DFT results

compound; symmetry; case; method; remark; result
tetragonal AsCCl; I4mm, No. 107; -; rVV10; -; lowest q = 0 optical phonon frequency ν_opt (minus sign if imaginary) 59.90 cm^-1
rhombohedral C2SiTi; R3m, No. 160; ordered R3m structure with 12% unlike-atom pairs; r2SCAN; -; formation enthalpy -0.30 eV/atom
monoclinic BaH6Te; C2, No. 5; -; PBEsol; doubtful; average H-site bond length (first coordination sphere) 2.003 angstrom
trigonal AlGa4InN6; P3, No. 143; uniaxial strain ∥ [0001]: -1.5%; PET-OMAD-S (machine-learned potential); -; average volume per atom 11.7 A^3/atom
LiZrNiIn; P-43m; -; PBEsol; -; average volume per atom 16.3 A^3/atom
trigonal F2O6P2Si; P-3, No. 147; -; GLLB-SC; -; CBM effective mass 0.61 m0
trigonal Pt2SSe5Sn; P3m1, No. 156; +3% (0001) biaxial strain; TM; -; calculated band gap Eg 0.00 eV
trigonal Al2CNNb4; P-31m, No. 162; -; r2SCAN; -; formation enthalpy -0.73 eV/atom
CdHg3S4; P-43m; -1.5% biaxial strain in the (110) plane; Stillinger-Weber (force field); -; average volume per atom 24.6 A^3/atom
orthorhombic Mg4Mo3N8W; Imm2, No. 44; -3% (001) biaxial strain; MACE-MPA-0 (machine-learned potential); -; "strain energy per atom 23.71 meV per atom; average in-plane stress (σxx + σyy)/2 (tensile > 0) -12.98 GPa"
VIr3; Pm-3m; -; RPA@PBEsol; doubtful: it includes the strain energy of another functional's geometry; formation enthalpy -0.50 eV/atom
rhombohedral Se5TeTi3; R3, No. 146; at the lattice parameters of Hf3Se5Te; vdW-DF-cx; -; N(E) within ~0.2 eV of EF 0.337 states/eV per atom
Mn2CoS2O4; Cm; +1.6% uniaxial strain along [010], other dimensions held; r²SCAN+rVV10; -; net magnetic moment μ 0.74 Bohr magnetons per atom
Pd2TeSeO6; Cm; -1% uniaxial strain along [010]; rVV10; -; "longest center-to-vertex distance in the Se coordination polyhedron 1.877 angstrom; mean transverse strain ε_trans 0.273 %"
tetragonal AlCuSiTe4; I-4, No. 82; -; HSE06; -; calculated direct band gap 2.224 eV
C8H6N2O2Se4; P-1; -; r²SCAN+D3(BJ); -; hole conductivity effective mass (directional harmonic mean) 0.513 m0